Calculated properties

Calculations on GdPrNi₁₂P₇ (P6̄, no. 174) with PBE+U yield an atomic volume of 12.7 A^3/atom.
Calculations on Fe3Rh2Co3Ga2 (P4mm) with RPBE yield a total magnetic moment per atom of 1.44 μ_B/atom.